Q: What does AM05 give for ZrTiV2N2 (Pm)?
A: The density of states within about 0.2 eV of the Fermi level is 0.561 states/eV per atom.

Q: What does LDA give for WAl2 (Cmcm)?
A: The density of states within about 0.2 eV of the Fermi level is 0.269 states/eV per atom.

Task: estimate the TPSS result for ordered Sn₀.₂₅Ge₀.₇₅ (R3m, no. 160).
Answer: density of states within about 0.2 eV of the Fermi level 0.058 states/eV per atom

Q: What does AM05 give for BaLa2Cd (P4mm)?
A: The density of states within about 0.2 eV of the Fermi level is 1.273 states/eV per atom.

Task: estimate the HSE06 result for As₂CaLaPd₂ (P3̄m1, no. 164) (remark: doubtful: the average over energy may be far from the value at the Fermi level itself, and can even change the other way).
Answer: density of states within about 0.2 eV of the Fermi level 0.215 states/eV per atom

Q: What does vdW-DF3-opt2 give for Sc3NiCu2 (Cmmm) (+3% biaxial strain in the (001) plane, other dimensions held)?
A: The density of states within about 0.2 eV of the Fermi level is 0.750 states/eV per atom.

Q: What does HSE06 give for β-Ti3Au (Pm-3n)?
A: The density of states within about 0.2 eV of the Fermi level is 0.626 states/eV per atom.

Task: estimate the PBEsol result for LaCu2B2C (I4/mmm).
Answer: density of states within about 0.2 eV of the Fermi level 0.427 states/eV per atom, shear modulus (Hill average) 65.36 GPa, Young's modulus (Hill average) 169.9 GPa, elastic constant C11 235.8 GPa, elastic constant C12 117.3 GPa and elastic constant C13 109.5 GPa

Task: estimate the r2SCAN result for C₂Sc₃ (P3̄m1, no. 164).
Answer: density of states within about 0.2 eV of the Fermi level 0.329 states/eV per atom, Drude plasma energy (mean over directions) 1.946 eV, Drude plasma energy (in the basal plane) 2.372 eV, resistivity times mean free path, ρλ (mean over directions) 37.28 10⁻¹⁶ Ω m² and resistivity times mean free path, ρλ (in the basal plane) 25.13 10⁻¹⁶ Ω m²

Task: estimate the PBEsol result for Fr2AuCl5 (P4/mmm).
Answer: density of states within about 0.2 eV of the Fermi level 0.439 states/eV per atom, shear modulus (Hill average) 6.92 GPa, Young's modulus (Hill average) 17.44 GPa, elastic constant C11 22.26 GPa, elastic constant C12 2.94 GPa and elastic constant C13 7.57 GPa

Q: What does r2SCAN+SOC give for Al₆Ga₂Ru (P6̄2m, no. 189)?
A: The density of states within about 0.2 eV of the Fermi level is 0.246 states/eV per atom.

Task: estimate the rMS-RPBEl result for AuBaIrNi (R3m, no. 160).
Answer: density of states within about 0.2 eV of the Fermi level 0.565 states/eV per atom and mean Fermi velocity 3.313 10⁵ m/s

Task: estimate the PBEsol result for PtRh₂ (P3̄m1, no. 164).
Answer: density of states within about 0.2 eV of the Fermi level 1.556 states/eV per atom, mean Fermi velocity 4.096 10⁵ m/s, Drude plasma energy (mean over directions) 8.470 eV, Drude plasma energy (in the basal plane) 8.795 eV, Drude plasma energy (along c) 7.778 eV and resistivity times mean free path, ρλ (mean over directions) 3.659 10⁻¹⁶ Ω m²

Task: estimate the HSE06 result for TaVCSi (P-3m1).
Answer: density of states within about 0.2 eV of the Fermi level 0.279 states/eV per atom

Q: What does r2SCAN+D3(BJ)+SOC give for ordered Hf₀.₅Ti₀.₅Se₂ (P2/m, no. 10) (at 1 GPa)?
A: The density of states within about 0.2 eV of the Fermi level is 0.143 states/eV per atom.

Task: estimate the WC result for B₂Co₃Lu (P6/mmm, no. 191).
Answer: density of states within about 0.2 eV of the Fermi level 0.551 states/eV per atom

Task: estimate the PBEsol result for Ni₂SiTi (P6₃/mmc, no. 194).
Answer: density of states within about 0.2 eV of the Fermi level 0.661 states/eV per atom, shear modulus (Hill average) 103.5 GPa, Young's modulus (Hill average) 265.0 GPa, elastic constant C11 367.8 GPa, elastic constant C12 152.2 GPa and elastic constant C13 107.0 GPa

Q: What does vdW-DF3-opt2 give for Ag₅Sn (R32, no. 155) (at the lattice parameters of Pd₅Sn)?
A: The density of states within about 0.2 eV of the Fermi level is 0.239 states/eV per atom.

Task: estimate the HISS result for Co₂Ge₂Lu (I4/mmm, no. 139) (-1.5% strain applied along the [001] axis).
Answer: density of states within about 0.2 eV of the Fermi level 0.188 states/eV per atom, energy relative to the unstrained cell 2.437 meV/atom and uniaxial stress, positive in tension -3.558 GPa

Q: What does PBEsol give for Ge₂Mo₃SiTi₃ (P6̄2m, no. 189) (-2% strain applied along the [0001] axis)?
A: The density of states within about 0.2 eV of the Fermi level is 0.776 states/eV per atom, the energy relative to the unstrained cell is 4.140 meV/atom and the uniaxial stress, positive in tension is -4.520 GPa.

Q: What does HSE06 give for PdPtYZr (F4̄3m, no. 216)?
A: The density of states within about 0.2 eV of the Fermi level is 0.625 states/eV per atom and the mean Fermi velocity is 5.116 10⁵ m/s.

Q: What does AM05 give for F₆PdRu (R3̄, no. 148) (remark: doubtful: a missing or small moment may come from starting with too little spin, or none)?
A: The density of states within about 0.2 eV of the Fermi level is 1.073 states/eV per atom, the spin polarisation near the Fermi level is 12.82 % and the largest spin moment on one atom is 0.989 μB.

Q: What does LDA give for CaIrPd (Imma, no. 74)?
A: The density of states within about 0.2 eV of the Fermi level is 0.576 states/eV per atom.

Task: estimate the HSE06+D3(BJ) result for NbS₃TaTe (P3m1, no. 156) (at the lattice parameters of NbVS₃Te).
Answer: density of states within about 0.2 eV of the Fermi level 0.710 states/eV per atom

Task: estimate the SG4 result for NiSeTe (Pmn2₁, no. 31).
Answer: density of states within about 0.2 eV of the Fermi level 0.540 states/eV per atom

Task: estimate the r2SCAN result for HfPdNiAl (F-43m).
Answer: density of states within about 0.2 eV of the Fermi level 0.616 states/eV per atom, mean Fermi velocity 4.384 10⁵ m/s, Drude plasma energy (mean over directions) 4.777 eV and resistivity times mean free path, ρλ (mean over directions) 10.34 10⁻¹⁶ Ω m²

Q: What does HSE06+D3(BJ) give for NbWSSe3 (P3m1) (+0.8% biaxial strain in the (0001) plane)?
A: The density of states within about 0.2 eV of the Fermi level is 0.383 states/eV per atom, the energy relative to the unstrained cell is 1.734 meV/atom and the mean in-plane stress, positive in tension is 1.983 GPa.

Q: What does OFR2 give for NiTe₂ (Pnnm, no. 58)?
A: The density of states within about 0.2 eV of the Fermi level is 0.615 states/eV per atom.

Task: estimate the PBEsol result for Al₂Cu₄ScZn (P4/mmm, no. 123).
Answer: density of states within about 0.2 eV of the Fermi level 0.390 states/eV per atom, shear modulus (Hill average) 44.66 GPa, Young's modulus (Hill average) 119.3 GPa, elastic constant C11 215.1 GPa, elastic constant C12 39.63 GPa and elastic constant C13 112.5 GPa

Q: What does PBEsol give for AlMg₂Pd₂ (Immm, no. 71)?
A: The density of states within about 0.2 eV of the Fermi level is 0.373 states/eV per atom, the shear modulus (Hill average) is 35.50 GPa, the Young's modulus (Hill average) is 94.44 GPa, the Drude plasma energy (mean over directions) is 6.709 eV, the resistivity times mean free path, ρλ (mean over directions) is 10.26 10⁻¹⁶ Ω m² and the Poisson's ratio (Hill average) is 0.330.

Q: What does PBEsol give for MgPt₂Si₂ (C2/m, no. 12)?
A: The density of states within about 0.2 eV of the Fermi level is 0.275 states/eV per atom, the shear modulus (Hill average) is 57.46 GPa, the Young's modulus (Hill average) is 152.5 GPa, the Drude plasma energy (mean over directions) is 4.449 eV, the resistivity times mean free path, ρλ (mean over directions) is 17.43 10⁻¹⁶ Ω m² and the Poisson's ratio (Hill average) is 0.327.

Q: What does PBEsol give for MnSi₄ (Im3̄m, no. 229)?
A: The density of states within about 0.2 eV of the Fermi level is 0.693 states/eV per atom, the spin polarisation near the Fermi level is -24.01 % and the largest spin moment on one atom is 0.872 μB.